{"formula": "amorphous HfO2 surface with an OH density of 6.7 nm⁻²", "case": "reaction O-[C8H11O2Si]* + HfCp(NMe2)3 → O-Hf(C5H5)(NMe2)2* + [C8H11O2Si]NMe2* (HfCp(NMe2)3 = (cyclopentadienyl)tris(dimethylamido)hafnium) at a full inhibitor layer of trimethoxy(phenyl)silane (bound by SiPh(OMe)3 + H* → SiC8H11O2* + CH4O; 2.5 per nm²), less one molecule per cell,, lateral cell area: 1.19 nm²", "xc": "rev-vdW-DF2//r²SCAN+rVV10", "remark": "not checked against measurements; an unconfirmed saddle; one patch of a glass that a learned potential made; other bonds change too; the reference layer relaxed to a lower form", "transition-state energy (relative to the separated reactants) [eV]": 1.26, "activation barrier (from the adsorbed state) [eV]": 2.21}